When BaO4 (space group C2/c, #15) is calculated with r2SCAN+D3(BJ)-ATM, the D(E) averaged from about 0.4 eV below to about 0.4 eV above EF is 1.032 states/eV per atom. We ran LDA (VWN) on Ni2CuAl3 (space group P2/m, #10) and found that its D(E) averaged from about 0.4 eV below to about 0.4 eV above EF is 0.303 states/eV per atom. When modified-fluorite ruthenia is calculated with DFT (PBEsol), the D(E) averaged from about 0.4 eV below to about 0.4 eV above EF is 0.541 states/eV per atom. When Ba2Zn4Al2SiGe (space group Amm2, #38) is calculated with DFT (PBEsol), the D(E) averaged from about 0.4 eV below to about 0.4 eV above EF is 0.334 states/eV per atom, the polycrystalline shear modulus in the Voigt-Reuss-Hill approximation is 38.92 GPa, the polycrystalline Young's modulus (Hill) is 95.90 GPa, the highest zone-center phonon frequency of the computed cell is 335.3 cm^-1, the enthalpy of mixing ΔH_mix from the I4mm end members BaZn2AlGe and BaZn2AlSi is -1.191 meV per atom and the νH is 0.232.